First-principles data

When the lithium scandium titanium oxide LiScTiO$_{4}$ (Imma, #74) is calculated with r2SCAN+U, the net magnetic moment is 0.0 μB per atom.